[r2SCAN+rVV10] Sc2SbP (P63/mmc): net spin moment = 0.00 Bohr magnetons per atom
[r2SCAN+U] Nd3FeO6 (Cmc21): MFP above which phonons contribute half of κL at 600 K from the Boltzmann transport equation with r²SCAN+U = 25.9 nm, four-phonon scattering fraction for heat-carrying modes at 600 K from the Boltzmann transport equation with r2SCAN+U = 10.2 %
[r2SCAN] Mg16TiAl12 (I-43m) (remark: the magnetic order is undecided): net spin moment = 0.04 Bohr magnetons per atom
[r2SCAN] Hf5Sn3 (P63/mcm), (0001) surface: work function φ = 3.42 eV
[Boltzmann equation in r2SCAN+rVV10] ordered Sn0.2Ge0.8Te0.8Se0.2 (R3m, #160): off-diagonal share of the lattice thermal conductivity at room temperature from r2SCAN Boltzmann transport = 10.55 %, lattice thermal conductivity anisotropy ratio κ_max/κ_min at room temperature (BTE, r2SCAN) = 1.94, r2SCAN BTE phonon thermal conductivity κph in the direction of poorest heat conduction at room temperature = 1.51 W/m-K, mean phonon Γ/ω at room temperature (r2SCAN BTE) = 1.82 %, average κL at room temperature (BTE, r2SCAN) = 2.46 W/m-K
[r2SCAN+rVV10] perovskite YLaO3: ΔEf = -3.82 eV/atom
[r2SCAN+rVV10] CuHgSeI (Pbam): G = 13 GPa, tensile modulus = 34 GPa
[r2SCAN, with HSE06's ε∞] AlGd3S6 (Cmc2_1, #36): frequency of the highest optical mode at the Γ point (LO–TO splitting included) = 479 cm^-1
[the bands' velocities (r2SCAN, with PBEsol's spin-orbit correction)] NiAs-type ScTe: ωp (r2SCAN + SOC correction, if any) = 3.12 eV
[r2SCAN+U] NiZnGe2O6 (R3, #146): G = 87 GPa, tensile modulus = 229 GPa
[Boltzmann equation in r2SCAN] Mo2Zn3O9 (P2_1/m, #11): mean relative phonon linewidth at room temperature (r2SCAN) = 9.5 %
[r2SCAN+rVV10] PbSeHI (P6_3mc, #186): mass density = 5.58 g/cm³, energy above the lowest-energy combination of other phases = 53 meV/atom, cohesive energy = 2.79 eV/atom